First-principles data

CsYIn₂Cl₆ (R3, No. 146), neutral missing In atom (VIn) (site 1 of 2), 30-atom simulation cell, with respect to the elemental phases by DFT (r2SCAN) -> formation energy E_f 1.30 eV
ZnAs₂ (I4₁22, No. 98), neutral H interstitial defect (Hᵢ), zinc-rich, 24 atoms/cell by DFT (r2SCAN) (remark: doubtful) -> formation energy E_f 1.23 eV